First-principles data

compound & case & method & proportion of B 2p character in the vertically ionised molecular orbital [%] & proportion of B 2s character in the vertically ionised molecular orbital [%] & proportion of H 1s character in the vertically ionised molecular orbital [%] & proportion of the orbital vacated on vertical ionisation lying outside the occupied shells of the free atoms [%] & rms radius of the hole orbital for vertical ionization [Å] \\
\hline
gaseous BMe(NH2) & name: amido(methyl)boron & ωB97M-V//ωB97X-D3(BJ) & 53 & 19 & 13 & 8 & 1.5 \\